surface dissociation of SiI* to I* + Si* on Mo(110) precovered by silicon (16.9 atoms nm⁻²), supercell area of 1.12 nm² by r²SCAN+rVV10//rev-vdW-DF2 (remark: the same calculation in rev-vdW-DF2 missed its lab check on clean surfaces' barriers; the barrier may be too high, as the path starts above the reactants' lowest state; the saddle has no imaginary mode on a rigid slab) → reverse activation barrier from the separately adsorbed products 0.31 eV
dissociation of adsorbed H$_2$ into 2 H adatoms on Rh(111) at a Cp coverage of 2.5 nm⁻², supercell area of 1.57 nm² by r²SCAN+rVV10//rev-vdW-DF2 (remark: the same calculation in rev-vdW-DF2 missed its lab check on clean surfaces' barriers; the slab's lower magnetic state isn't used; the top lies below the separated reactants or products) → reverse activation barrier from the separately adsorbed products 0.72 eV, energy of the transition state relative to the gas-phase reactant -0.42 eV